Computed values

| formula | symmetry | method | remark | excess enthalpy over a mechanical mixture of Fm-3m CdF2 and Fm-3m CdH2 [meV/atom] |
|---|---|---|---|---|
| Cd2HF3 | Pn-3m | DFT-PBEsol | doubtful: it includes the strain energy of another functional's geometry | 1.420 |